formula & case & theory & remark & result \\
\hline
gas-phase reaction Ti(NMe2)4 + SiH4 → TiH(NMe2)3 + SiH3(NMe2) & - & ωB97M(2)//PBE0-D3(BJ) & not checked against measurements & ΔH(298 K) of reaction 55.3 kJ mol⁻¹ \\
Pt(CH2CHCH2)2 + N2H4 → Pt(CH2CHCH2)(NH2NH) + CH3CHCH2 (gas-phase protonolysis) & - & ωB97M-V//ωB97X-D3(BJ) & this method missed its lab check on transition metals' reaction enthalpies & molar reaction enthalpy Δ_rH at T = 298 K 37.6 kJ mol⁻¹; Gibbs free energy change for the reaction at 100 °C and 1 bar 29.5 kJ mol⁻¹; Gibbs free energy change for the reaction at 200 °C and 1 bar 27.3 kJ mol⁻¹; Gibbs free energy change for the reaction at 300 °C and 1 bar 25.1 kJ mol⁻¹; Gibbs free energy change for the reaction at 400 °C and 1 bar 22.9 kJ mol⁻¹ \\
gas-phase abstraction Ru(EtCp)(dmpd) + OH → Ru(cyclo[C(CHCH3)CHCHCHCH])(dmpd) + H2O & dmpd: 2,4-dimethylpentadienyl & PW6B95-D3(BJ)//ωB97X-D3(BJ) & the same calculation in ωB97M-V missed its lab check on transition metals' reaction enthalpies & molar reaction enthalpy Δ_rH at T = 298 K -118.7 kJ mol⁻¹ \\
metathesis reaction NbBr5 + Al(C2H5)3 → Nb(C2H5)Br4 + Al(C2H5)2Br in the gas phase & - & PBE0-D3(BJ)//ωB97X-D3(BJ) & not checked against measurements & molar reaction enthalpy Δ_rH at T = 298 K -65.7 kJ mol⁻¹ \\
gas-phase reaction RuOF2 → RuF2 + O & - & RPBE//PBE0-D3(BJ) & not checked against measurements; a ground state's spin is unsure; spin-orbit coupling is treated only roughly & enthalpy change for the reaction at 298 K 478.0 kJ mol⁻¹ \\
gas-phase reaction SnMe3(iPr) → SnHMe3 + propene & - & r2SCAN-D4//PBE0-D3(BJ) & not checked against measurements & ΔH(298 K) of reaction 93.2 kJ mol⁻¹ \\
gas-phase reaction Ti(NEtMe)4 + H2O → Ti(NEtMe)3(OH) + HNEtMe & - & r2SCAN-D4//PBE0-D3(BJ) & not checked against measurements & ΔH(298 K) of reaction -55.9 kJ mol⁻¹ \\
gas-phase ligand exchange Sc(N(CH3)2)3 + AlH3 → ScH(N(CH3)2)2 + AlH2(N(CH3)2) & - & PW6B95-D3(BJ)//ωB97X-D3(BJ) & not checked against measurements & molar reaction enthalpy Δ_rH at T = 298 K 0.6 kJ mol⁻¹ \\